Crystal & Space group & Case & Theory & Result \\
\hline
triclinic Ga$_4$SeS$_3$ & P1, No. 1 & zinc replacing gallium (ZnGa) (site 2 of 4), 1 in 16 & PBE+D3(BJ) & cell parameter a 3.678 Å; b-axis lattice constant 6.369 Å; length of lattice vector c 7.925 Å; avg. dopant–NN distance (4 neighbors) 2.409 Å; relative variation of the volume per atom -0.985 % \\
monoclinic Bi$_4$Sb$_2$STe$_8$ & C2/m, No. 12 & 2D slab, 2 layers & HSE06 & EA 4.43 eV \\
Zr5C2N3 & R-3m & neutral N vacancy (site 2 of 2), 40-atom cell & PBE & density of states within about 0.4 eV of the Fermi energy 0.268 states/eV per atom \\
MgInAlO4 & Imma & neutral Mg vacancy, 28-atom cell, from the pure elements & r2SCAN & defect formation energy 8.99 eV \\